DFT results

At the ωB97X-D3(BJ) level, the gas-phase abstraction Ni(tmeda)Cl2 + CH3 → Ni(CH3N(CH3)CH2CHN(CH3)CH3)Cl2 + CH4 (tmeda: tetramethylethylenediamine) (remark: spin-contaminated) shows an activation entropy at 298 K and 1 bar (from separated reactants, doublet path) of -139.2 J/(mol K) and a zero-point contribution to the activation enthalpy (from separated reactants, doublet path) of -3.5 kJ/mol.